First-principles data

matlockite-type SrBrF was studied in vdW-DF3-opt2, where its volume equals 21 Å3/atom.

The (20-21) surface plane of PaB2 [No. 191] was studied in DFT-PBE, where its surface formation energy equals 2.6 J/m².